- Cs2O12Te3U (R-3m, #166): HSE06 calculated band gap 0.00 eV
- Cu4ScTi (P4/mmm, #123): r2SCAN shear modulus 51.7 GPa, Young's modulus 137 GPa, Poisson ratio 0.33, density 6.88 g/cm³, hydrostatic bulk modulus 131 GPa, universal anisotropy index 3.5